First-principles data

CsKO2 (P63/mmc)
functional: r2SCAN
magnetic moment per atom: 0.00 μ_B/atom

Pd₂AuHg (I4/mmm)
functional: r2SCAN
magnetic moment per atom: 0.00 μ_B/atom